First-principles data

When a (10-10) slab of hexagonal iron germanide in P6/mmm, hexagonal (10.0 Å film) is calculated with DFT (PBE), the net magnetization is 0.85 μB per atom.
When ScLa2FeO6 in R-3, rhombohedral is calculated with HSE06 hybrid DFT (remark: not the ground state), the net magnetization is 0.30 μB per atom.
When the (101) surface of Co2B in I4/mcm (6.4 Å film) is calculated with DFT (PBEsol), the net magnetization is 0.77 μB per atom.
We ran DFT-LDA on TaNbWVO8 in Pm, monoclinic and found that its net magnetization is 0.12 μB per atom.